r2SCAN+U+rVV10 run on francium manganese chloride (Fr4MnCl6) (space group I4/mmm), (001)-oriented surface, spin polarisation off finished: surface formation energy = 0.14 J m⁻²
r2SCAN meta-GGA run on Rb3OI(100) (space group Pm-3m) finished: surface formation energy = 0.20 J m⁻²
r2SCAN meta-GGA run on Sr3YCu8O16 (space group P-4), (101) surface finished: surface formation energy = 1.30 J m⁻²
r2SCAN meta-GGA run on barium magnesium oxide (Ba2MgO3) (space group C2/c), (041)-oriented surface finished: surface formation energy = 0.73 J m⁻²
r2SCAN meta-GGA run on manganese ruthenium oxide (Mn2RuO6) (space group P42/mnm), (210)-oriented surface (remark: may be polar) finished: surface formation energy = 1.34 J m⁻²
r2SCAN meta-GGA run on FePt2Cu (space group I4/mmm), (112) surface finished: surface formation energy = 1.86 J m⁻²
r2SCAN meta-GGA run on LiBa6Ru2Nb8O30 (space group Amm2), (011) surface finished: surface formation energy = 1.16 J m⁻²
r2SCAN meta-GGA run on rubidium auride oxide(001) (space group Pnma) finished: surface formation energy = 0.21 J m⁻²
r2SCAN meta-GGA run on molybdenum rhenium hydride (Mo2Re2H3) (space group Pbam), (110)-oriented surface finished: surface formation energy = 2.50 J m⁻²
r2SCAN+rVV10 run on potassium thallium bromide (KTlBr4) (space group P212121), (001)-oriented surface finished: surface formation energy = 0.20 J m⁻²
r2SCAN+rVV10 run on In8P6S3 (space group Imm2), (100) surface finished: surface formation energy = 0.76 J m⁻²
r2SCAN meta-GGA run on lithium copper iron selenide (LiCuFe3Se4) (space group P-43m), (111)-oriented surface (remark: may be polar) finished: surface formation energy = 0.36 J m⁻²
r2SCAN meta-GGA run on Ag3In(PO4)2(11-2) (space group C2/m) finished: surface formation energy = 0.61 J m⁻²
r2SCAN meta-GGA run on TaRhCu (space group Imm2), (001) surface finished: surface formation energy = 2.44 J m⁻²
r2SCAN meta-GGA run on manganese cobalt silicide (MnCoSi2) (space group P21), (10-1)-oriented surface finished: surface formation energy = 1.87 J m⁻²
r2SCAN+rVV10 run on K3SbTe3Se(02-21) (space group R3m) finished: surface formation energy = 0.31 J m⁻²
r2SCAN meta-GGA run on AgCu2AsS4(110) (space group I-4) (remark: may be polar) finished: surface formation energy = 0.34 J m⁻²
r2SCAN meta-GGA run on Ta6NbBi (space group Pmm2), (010) surface finished: surface formation energy = 2.25 J m⁻²
r2SCAN+rVV10 run on Ba2Mn2BeAs2Te2(001) (space group P-4m2) finished: surface formation energy = 0.75 J m⁻²
r2SCAN meta-GGA run on strontium gold sulfide (SrAu2S2) (space group I41/amd), (103)-oriented surface finished: surface formation energy = 0.45 J m⁻²
r2SCAN meta-GGA run on ReMn2GeC(001) (space group P4/mmm) (remark: perhaps lowered by a distortion) finished: surface formation energy = 1.65 J m⁻²
r2SCAN meta-GGA run on Ca3ScPS3(001) (space group P4/mmm) finished: surface formation energy = 0.47 J m⁻²
r2SCAN meta-GGA run on titanium chromium germanide (TiCrGe) (space group Pnma), (112)-oriented surface finished: surface formation energy = 1.83 J m⁻²
r2SCAN+rVV10 run on CuMg2AlTe4 (space group I-42m), (102) surface finished: surface formation energy = 0.50 J m⁻²